Computed values

a-SiO2 (4.1 F/nm²), C atom (in C2H4O; bonded to H, O and C, and to O of the surface) of reacted MeCHO (inserted into a surface Si-O bond), coverage 0.69 per nm² | r²SCAN+rVV10 (remark: one small patch, and a learned potential made the glass; the surface is metastable, as it has a lower form; other products may be lower) | bond length C-H: 1.10 Å | bond length C-O: 1.41 Å | bond length C-C: 1.51 Å | bond length C-O (to the surface): 1.41 Å | height above the adsorbate-free surface's top heavy atom: -0.9 Å
clean (0001) surface of ruthenium, C atom (bonded to H, 2 C and Hf; one of 5 alike) of intact adsorbed HfCp(NMe2)3, coverage 0.99 per nm² | r²SCAN+rVV10 | bond length C-H: 1.08 Å | shortest bond length C-C: 1.40 Å | longest bond length C-C: 1.42 Å | bond length C-Hf: 2.63 Å | height above the adsorbate-free surface's top heavy atom: 5.1 Å
Mo(110), with half a layer of O in threefold hollows (2×1), C atom (in C4H9S; bonded to 2 H, C and S) of reacted BuSH (split into C4H9S (on Mo) and H (on Mo)), coverage 0.89 per nm² | r²SCAN+rVV10 (remark: other products may be lower) | bond length C-H: 1.09 Å | bond length C-C: 1.52 Å | bond length C-S: 1.85 Å | height above the adsorbate-free surface's top heavy atom: 2.4 Å
β-Si3N4(0001) with 6.0 NH2 and 6.0 NH per nm², C atom (in C6H16HfN2; bonded to 3 H and C; one of 2 alike) of the adsorbed product of the step N-H* + N-Hf(NEtMe)3* → (N)2Hf(NEtMe)2* + HNEtMe (earlier: Hf(NEtMe)4 binds at N-H and loses NEtMe as HNEtMe), coverage 0.67 per nm² | r²SCAN+rVV10 (remark: the product may have lower forms) | bond length C-H: 1.09 Å | bond length C-C: 1.53 Å | height above the adsorbate-free surface's top heavy atom: 3.1 Å
fluorinated (-111) surface of monoclinic HfO2 with 18.3 F atoms per nm², C atom (bonded to 3 H and Si; one of 2 alike) of intact adsorbed SiMe2(NMe2)2, coverage 0.76 per nm² | r²SCAN+rVV10 (remark: the surface is metastable, as it has a lower form; a bond of the surface opens) | bond length C-H: 1.09 Å | bond length C-Si: 1.85 Å | height above the adsorbate-free surface's top heavy atom: 3.5 Å
Si(100)-(2×1), with one F on each dimer atom, C atom (bonded to H, N and C; one of 2 alike) of intact adsorbed pyridine, coverage 0.85 per nm² | r²SCAN+rVV10 (remark: at best metastable, as a reacted form is lower) | bond length C-H: 1.08 Å | bond length C-N: 1.35 Å | bond length C-C: 1.38 Å | height above the adsorbate-free surface's top heavy atom: 1.3 Å
Ir(111)-(2×2) with 0.25 ML of O in fcc sites, C atom (in C2H5; bonded to 2 H and C, and to O of the surface) of reacted AlEt3 (split into C4H10Al (on Ir and O) and C2H5 (on O)), coverage 0.98 per nm² | r²SCAN+rVV10 (remark: other products may be lower) | bond length C-H: 1.10 Å | bond length C-C: 1.51 Å | bond length C-O (to the surface): 1.43 Å | height above the adsorbate-free surface's top heavy atom: 1.9 Å
hydroxylated α-Al2O3(0001) surface with 15.3 bridging OH groups per nm², C atom (in a molecule with no bond to the surface; bonded to H and 2 C) of intact adsorbed acetylacetone (enol), coverage 0.73 per nm² | r²SCAN+rVV10 | bond length C-H: 1.08 Å | shortest bond length C-C: 1.37 Å | longest bond length C-C: 1.43 Å | height above the adsorbate-free surface's top heavy atom: 3.1 Å
pristine TiN (100) facet, C atom (bonded to 3 H and C) of intact adsorbed butanal, coverage 0.86 per nm² | r²SCAN+rVV10 | bond length C-H: 1.09 Å | bond length C-C: 1.52 Å | height above the adsorbate-free surface's top heavy atom: 4.0 Å